Simulation summary

With r2SCAN, we obtain for the (101̄0) Y₂BaS₃ surface (P3̄m1) (6.9-Å-thick slab) a mean distance to the nearest neighbour of 2.664 Å, a distance between the film's outermost nuclei of 5.751 Å and a shortest distance between two atoms of 2.522 Å. Calculations on the (1 0 0) Al₂SrTe₄ surface (I422) (16.4-Å-thick slab) with r2SCAN yield an electron affinity of 3.7 eV. With HSE06, we obtain for the (11-20) surface of HgGa4P4Se (R3m) (7.8 Å film) a calculated smallest direct gap of 2.335 eV. Calculations on CuAsTe₃ (Cmc2₁) with HISS yield a calculated band gap of 0.4 eV. Calculations on the (11-20) surface of RbBrF2 (R-3m) (9.1 Å film) with r2SCAN yield a calculated smallest direct gap of 3.466 eV. With r²SCAN+rVV10, we obtain for the neutral V_{Pt} defect in Pt₃Fe (P6₃/mmc) (24-atom host supercell, Pt-rich regime) (remark: doubtful: it includes the strain energy of another functional's geometry) a formation energy of 1.7 eV. With PET-MAD-S 1.6 (machine-learned potential), we obtain for the neutral V_{S} defect (next to 3 Ta) in TaHfS₂Te₂ (P3m1) (24-atom cell, chemical potentials of the pure elements) (remark: doubtful: it includes the strain energy of another functional's geometry) a formation energy of 3.1 eV. Calculations on the (1 1 0) ZnPdRhY surface (F4̄3m) (11.4-Å-thick slab) with LDA yield a density of states within about 0.2 eV of the Fermi level of 0.458 states/eV per atom. Calculations on GaIn₂P₃ (P4̄m2) with HSE06 yield a calculated widest gap near the Fermi level of 1.654 eV and a calculated gap between filled and empty levels of 1.654 eV. When SrTiO3 (perovskite, Pm-3m) is measured, the electron affinity is 4.1 eV. With r²SCAN+D3(BJ), we obtain for the (10-11) surface of SrTiO3 (R-3) (8.9 Å film) an electron affinity of 0.7 eV. With r²SCAN+SOC, we obtain for the (1 1 0) Al₂AuSc₃ surface (P4/mmm) (4.8-Å-thick slab) a surface energy of 1.4 J/m². Calculations on a neutral Ta vacancy (site 2 of 2) in TaPt (Pmma) (24-atom cell, Ta-rich) with PBEsol yield a formation energy of 2.6 eV.